Calculated properties

Within r²SCAN+rVV10, the Ge2AsTe4 (40-1) surface in C2/m, No. 12 is found to have a γ_surf of 0.26 J/m^2.

Within harmonic phonons in HSE06 (with PBEsol+U's Born charges), VMo2O6 in P42/mnm is found to have a one-dimensional root-mean-square displacement of oxygen at 298 K (HSE06) of 0.071 Å and an O-projected mean phonon frequency ⟨ω⟩ from HSE06 of 456 cm⁻¹.

RbNa3Ag8 in R3m, No. 160 was studied in linear response in r²SCAN, where its r2SCAN e-ph coupling parameter λ (incl. SOC correction, if any) equals 0.26.

Within DFT-r2SCAN, scandium pyrogermanate (Sc2Ge2O7) in P-1, No. 2 is found to have a density ρ of 4.39 g/cm3, an energy relative to competing phases of 90 meV atom⁻¹ and a cohesive energy per atom of 5.93 eV atom⁻¹.